Simulation summary

At the DFT-PBE level, rhombohedral Sn₂ZnMgO₆ in R3, no. 146 shows an ε∞ (isotropic average) of 4.348 and a long-wavelength index of refraction (isotropic average) of 2.085.